{"formula": "diamond cubic silicon", "case": "complex formed by substitutional tellurium and a fluorine interstitial defect, charge 0, spin 1/2, about C3v symmetry, nucleus: Si with 4 Si at 2.35 to 2.36 Å, 5.79 Å from the atom with the most spin, mean of 6 alike", "xc": "r2SCAN on HSE06 geometries", "remark": "the cell is far too small for this state; sensitive to the k-mesh; the isotropic part lacks core polarization", "²⁹Si isotropic hyperfine coupling constant [MHz]": -17.3, "anisotropic part b of the silicon-29 hyperfine interaction (where A∥ = a + 2b) [MHz]": -0.38}